DFT results

## As2 Ga2 In1 P1 (I-4m2, no. 119), (100) surface plane, film 8.1 angstroms in thickness
GGA-PBE results
remark: doubtful: it includes the strain energy of another functional's geometry
surface formation energy: 0.53 J/m2

## Cu2 Zn1 (Cmcm, no. 63), (001) surface plane, film 7.4 angstroms in thickness
GGA-PBEsol results
surface formation energy: 1.59 J/m2

## Al1 Ga1 Mg1 O4 (R3m, no. 160), (11-20) surface plane, film 7.9 angstroms in thickness
SCAN results
remark: doubtful: it includes the strain energy of another functional's geometry
surface formation energy: 1.20 J/m2

## wurtzite indium(III) antimonide, (11-20) surface plane, film 6.9 angstroms in thickness
DFT-LDA results
remark: doubtful: it includes the strain energy of another functional's geometry
surface formation energy: 0.48 J/m2

## La1 Sb1 Te1 (P4/nmm, no. 129), (100) surface plane, film 8.7 angstroms in thickness
MS2 results
remark: doubtful: it includes the strain energy of another functional's geometry
surface formation energy: 0.79 J/m2

## C11b FeAl$_{2}$, (110) surface plane, film 4.2 angstroms in thickness
PET-OMat-S (machine-learned potential) results
surface formation energy: 1.61 J/m2

## ordered ZnS$_{0.5}$Se$_{0.5}$ (R3m, no. 160), (11-20) surface plane, film 7.8 angstroms in thickness
PBE+D3(BJ) results
remark: doubtful: it includes the strain energy of another functional's geometry
surface formation energy: 0.58 J/m2

## fluorite-type lutetium dihydride, (111) surface plane, film 11.6 angstroms in thickness
revPBE results
remark: doubtful: it includes the strain energy of another functional's geometry
surface formation energy: 0.75 J/m2

## monoclinic InGaO$_{3}$, (100) surface plane, film 19.1 angstroms in thickness
GGA-PBEsol results
surface formation energy: 0.50 J/m2

## strontium (Fm-3m, no. 225), (001) surface plane, film 15.0 angstroms in thickness
RPBE results
remark: doubtful: it includes the strain energy of another functional's geometry
surface formation energy: 0.30 J/m2

## LuCoTeSe (P3m1), (11-20) surface, 7.5 Å film
PET-OMat-S (machine-learned potential) results
surface formation energy: 0.58 J/m2

## ordered In$_{0.5}$Ga$_{0.5}$Bi (P3m1, no. 156), (11-20) surface plane, film 7.0 angstroms in thickness
PET-OMAD-S (machine-learned potential) results
surface formation energy: 0.29 J/m2

## CuPt-ordered In$_{0.5}$Ga$_{0.5}$Sb, (11-20) surface plane, film 8.9 angstroms in thickness
GGA-PBEsol results
surface formation energy: 0.46 J/m2

## N2 Sc1 Y1 (P4/mmm, no. 123), (110) surface plane, film 7.0 angstroms in thickness
AM05 results
remark: doubtful: it includes the strain energy of another functional's geometry
surface formation energy: 1.08 J/m2

## N3 Nb2 Ta1 (Cm, no. 8), (010) surface plane, film 7.3 angstroms in thickness
GGA-PBE results
remark: doubtful: it includes the strain energy of another functional's geometry
surface formation energy: 3.02 J/m2

## copper indium disulfide (P3m1, no. 156), (11-20) surface plane, film 5.9 angstroms in thickness
GGA-PBE results
surface formation energy: 0.31 J/m2